Computed values

PBEsol+D3 run on ordered In0.25Ga0.75Se in P3m1, trigonal, -1.5% (0001) biaxial strain, out-of-plane dimension fixed (remark: doubtful) finished: mean electron mass = 0.10 m_e